Calculated properties

[DFT (PBE)] orthorhombic KBiHf₂O₆ in Pmm2: mass per unit volume = 8.098 g cm⁻³, nearest-neighbor distance averaged over all atoms = 2.155 angstrom, unit cell dimension a = 4.119 angstrom, cell length b = 8.343 angstrom, unit-cell edge length c = 4.183 angstrom, mean distance between the hafnium site and the 6 closest atoms = 2.097 angstrom
[DFT (PBE)] tetragonal Cu₃Fe₂Ni₅ in P4/mmm: mass per unit volume = 8.609 g cm⁻³, nearest-neighbor distance averaged over all atoms = 2.450 angstrom, unit cell dimension a = 2.937 angstrom, mean distance between the copper site and the 14 closest atoms = 2.633 angstrom
[DFT (PBE)] tetragonal LiCu₂SbI₆ in P4/m: mass per unit volume = 4.420 g cm⁻³, nearest-neighbor distance averaged over all atoms = 2.971 angstrom, unit cell dimension a = 8.366 angstrom, unit-cell edge length c = 5.460 angstrom, mean distance between the copper site and the 4 closest atoms = 3.277 angstrom
[DFT (PBEsol)] NaScTe2 in I4/mcm: mass per unit volume = 4.505 g cm⁻³, nearest-neighbor distance averaged over all atoms = 2.969 angstrom, unit cell dimension a = 8.049 angstrom, unit-cell edge length c = 7.352 angstrom, mean distance between the scandium site and the 4 closest atoms = 2.803 angstrom
[DFT (LDA)] trigonal ZrSi₅C₆ in P3m1: mass per unit volume = 3.788 g cm⁻³, nearest-neighbor distance averaged over all atoms = 1.902 angstrom, unit cell dimension a = 3.135 angstrom, unit-cell edge length c = 15.64 angstrom, mean distance between the zirconium site and the 4 closest atoms = 2.106 angstrom
[DFT (PBE)] tetragonal In₂SbP in P4̄m2: mass per unit volume = 5.087 g cm⁻³, nearest-neighbor distance averaged over all atoms = 2.684 angstrom, unit cell dimension a = 4.446 angstrom, unit-cell edge length c = 6.313 angstrom, mean distance between the antimony site and the 4 closest atoms = 2.821 angstrom
[DFT (r2SCAN)] HfPtP2Cl2 in P2/m: mass per unit volume = 6.753 g cm⁻³, nearest-neighbor distance averaged over all atoms = 2.374 angstrom, unit cell dimension a = 5.881 angstrom, cell length b = 3.936 angstrom, unit-cell edge length c = 6.116 angstrom, lattice parameter β (conventional cell) = 118.4 deg
[DFT (r2SCAN)] orthorhombic Ti₂CSi in Pmmn: mass per unit volume = 4.262 g cm⁻³, nearest-neighbor distance averaged over all atoms = 2.186 angstrom, unit cell dimension a = 2.996 angstrom, cell length b = 4.844 angstrom, unit-cell edge length c = 7.293 angstrom, mean distance between the titanium site and the 6 closest atoms = 2.403 angstrom
[rev-vdW-DF2] hexagonal BP in P6₃/mmc: mass per unit volume = 2.170 g cm⁻³, nearest-neighbor distance averaged over all atoms = 1.856 angstrom, unit cell dimension a = 3.214 angstrom, unit-cell edge length c = 7.146 angstrom, mean distance between the phosphorus site and the 3 closest atoms = 1.856 angstrom [lab value: BP (cubic, F-43m): density 2.97 g/cm³ (theoretical density)]
[DFT (PBE)] cubic Ca₂TiPbO₆ in Fm3̄m: mass per unit volume = 5.344 g cm⁻³, nearest-neighbor distance averaged over all atoms = 2.145 angstrom, unit cell dimension a = 8.123 angstrom, mean distance between the calcium site and the 12 closest atoms = 2.873 angstrom
[DFT (LDA)] trigonal Ba₂TiVS₆ in P3̄m1: mass per unit volume = 4.519 g cm⁻³, nearest-neighbor distance averaged over all atoms = 2.540 angstrom, unit cell dimension a = 6.598 angstrom, unit-cell edge length c = 5.516 angstrom, mean distance between the vanadium site and the 6 closest atoms = 2.345 angstrom
[DFT (PBEsol)] NiMn2Zn in P4/mmm: mass per unit volume = 7.909 g cm⁻³, nearest-neighbor distance averaged over all atoms = 2.517 angstrom, unit cell dimension a = 4.108 angstrom, unit-cell edge length c = 2.911 angstrom, mean distance between the manganese site and the 12 closest atoms = 2.647 angstrom